Simulation summary

Within OFR2, NiPtCo₂Fe₄ [P4/mmm] is found to have a N(E) within ~0.4 eV of EF of 0.969 states/eV per atom, a near-EF spin polarization of -47.98 % and a max. atomic spin moment ms of 2.692 Bohr magnetons.